DFT results

amorphous In-Ga-Zn oxide (In:Ga:Zn = 1:1:2), Ga atom (bonded to 4 O; 3.72 Å from the defect) at an O vacancy (charge 0; the missing O was bonded to 1 In, 1 Ga and 2 Zn; nearest metals Zn at 1.6 Å, Zn at 1.7 Å, In at 2.1 Å, Ga at 2.9 Å and Ga at 3.7 Å); HSE06 on r2SCAN geometries (remark: such values missed their lab check; a learned potential made the glass; includes a lasting rearrangement of the glass); quadrupole coupling C_Q of ⁷¹Ga: -22.5 MHz
F⁻ production by DEA to gas-phase BFBr2 with BBr2 as the neutral fragment; CCSD(T)//ωB97X-D3(BJ) (remark: not checked against measurements); thermochemical threshold energy at 0 K: 3.66 eV
a-InGaZnO (In:Ga:Zn = 4:1:1), In atom (with a share of the trapped electrons; neighbours O at 2.09, 2.18, 2.23 and 2.49 Å; nearest metal Zn at 3.06 Å; 1.69 Å from the defect) at an O vacancy (charge 0; the missing O was bonded to 3 In and 1 Zn; nearest metals In at 1.7 Å, In at 2.1 Å, Zn at 2.3 Å, In at 2.4 Å and Zn at 3.3 Å); DFT (r2SCAN) (remark: not checked against measurements; a learned potential made the glass; it may ionize in a larger cell; with the core hole its sign may differ); initial-state In 1s binding-energy shift (relative to its element's mean in the defect-free film): 0.22 eV; initial-state In 1s binding-energy shift (relative to the same atom without the defect): 0.30 eV
RuAl (space group Pm-3m), step along [1-10] on the (110) surface, unreconstructed, one layer high, from the vicinal (5 5 -1) surface with terraces 14.9 Å wide, lowest-energy edge termination in PBEsol at midway chemical potentials, whose least coordinated atom is Al with 7 neighbours, with 0.5 more Al atoms per period than the crystal and its terraces would have; DFT-PBEsol (remark: the same calculation in r2SCAN+rVV10 missed its lab check; not converged with the slab's thickness or the k-mesh); step formation energy per period (chemical potentials midway between the pure elements' limits): 159 meV; step formation energy per length (chemical potentials midway between the pure elements' limits): 37.8 meV/Å; step formation energy per period (Ru-rich, at pure Ru's chemical potential): 466 meV; step formation energy per period (Al-rich, at pure Al's chemical potential): -148 meV
clean TiN(100), reaction MoCl5 → MoCl4* + Cl* at a full inhibitor layer of benzenethiol (bound by PhSH → C6H5S* + ½ H2; 2.8 per nm²), less one molecule per cell,, 1.78 nm² cell, gas at 10 Pa; transition-state theory on r2SCAN+rVV10 (remark: not checked against measurements; an unconfirmed saddle; the inhibitors move aside, over an unknown barrier; with estimated vibrations); Arrhenius activation energy of the reaction from the adsorbed state (400 °C): 1.27 eV; log10 of the prefactor of the reaction from the adsorbed state in s⁻¹ (400 °C): 13.2; log10 of the rate constant of the reaction from the adsorbed state in s⁻¹ (400 °C): 3.7; log10 of the reverse rate constant in s⁻¹ (400 °C): 10.1; log10 of the forward rate per site in s⁻¹, ignoring the reverse reaction (400 °C): 3.6
solution equilibrium [Ga(H2O)6]^3+ + C3H10N2 <=> [Ga(C3H10N2)(H2O)4]^3+ + 2 H2O with water as the solvent, ligand, in any protonation state: 1,3-diaminopropane; DLPNO-CCSD(T)/CBS//B3LYP-D4 plus ωB97M-V/SMD solvation with no outer waters (remark: the same calculation in ωB97M-V/SMD missed its lab check; the method's mean absolute error on like measurements is 9.5 log units); log10 of the binding constant at 25 °C: 19.4
Ta-doped Σ11(332)[1-10] symmetric tilt grain boundary in bcc Mo, substituting for Mo, 1.07 solute atoms per nm²; DFT (r2SCAN); shortest Ta-Mo distance: 2.72 Å; Bader charge of the Ta solute: 0.68 e; expansion normal to the boundary, relative to the clean one: 0.00 Å
bixbyite-type In2O3(111) prefluorinated with 3.4 F/nm² in bridge sites, after uptake of 3.4 HF/nm², 1.78 nm² cell; r2SCAN+rVV10 (remark: a rebuilt layer, which a real surface needn't reach); shift of the vacuum level from the unmodified surface (against the potential deep in the slab): 0.18 eV
SiCl2I2 on the Si/Ti-terminated C54 TiSi2(131) surface (a < b < c setting); RPBE//rev-vdW-DF2 (remark: the same calculation in rev-vdW-DF2 missed its lab check on binding energies; an adsorbate has partly split; some starts fell apart, so it may be short-lived); harmonic free energy of adsorption at 10 Pa (200 °C): 0.30 eV; harmonic free energy of adsorption at 10 Pa (300 °C): 0.56 eV; harmonic free energy of adsorption at 10 Pa (400 °C): 0.82 eV
a-Al2O3 with an OH site density of 7.2 sites/nm², reaction [C5H5N]* + MoO2Cl2 → [C5H5N]·MoO2Cl2 at a full inhibitor layer of pyridine (bound by pyridine → pyridine*; 0.9 per nm²), 1.11 nm² cell; rev-vdW-DF2//r2SCAN+rVV10 (remark: not checked against measurements; one patch of a glass that a learned potential made; the slab has a lower form); transition-state energy (relative to the separated reactants): 0.08 eV; activation barrier (from the adsorbed state): 1.56 eV; reaction energy (from the separated reactants to the adsorbed products): -0.40 eV; reaction energy (from the separated reactants to the separated products): 0.56 eV
gaseous In(SMe), name: (methanethiolato)indium; ωB97M-V//ωB97X-D3(BJ) (remark: not checked against measurements); adiabatic ionization energy: 7.86 eV
gas-phase reaction GaF3(NH3) → GaF3 + NH3; r2SCAN-D4//PBE0-D3(BJ) (remark: this method missed its lab check); bond dissociation enthalpy at 298 K: 155.2 kJ/mol